Computed values

We ran ωB97M-V//r2SCAN+rVV10 on the reaction Al* + F* + CH3COOH(g) → Al(CH3COO)* + HF(g) at the added Al atom (originally bonded to 5 F) on defective α-AlF3(01-12) surface with one AlF3 added as an ad-unit (surface area of 1.92 nm² per cell) (remark: not checked against measurements; a state may be metastable) and found that its reaction energy of the ligand's uptake is -0.52 eV. We ran ωB97M-V//r2SCAN+rVV10 on the reaction HfH* + F* + H2(g) → HfH2* + HF(g) at a top Hf atom (originally bonded to 6 F) on (-111) surface of HfF4 (surface area of 1.78 nm² per cell) (remark: not checked against measurements) and found that its reaction energy of the ligand's uptake is 2.11 eV. When the reaction Hf(OiPr)3* + F* + iPrOH(g) → Hf(OiPr)4* + HF(g) at a top Hf atom (originally bonded to 6 F; already out on the surface, 6.3 Å from its lattice site) on fluorinated monoclinic HfO2(-111), with 18.3 F per nm² (in a rebuilt form of the surface, 1.31 nm² cell) is calculated with rev-vdW-DF2//r2SCAN+rVV10 (remark: not checked against measurements; includes a rearrangement of the surface; the surface has many rebuilt forms, and lower ones may exist; the surface is metastable, as it has a lower form), the reaction energy of the ligand's uptake is 0.08 eV.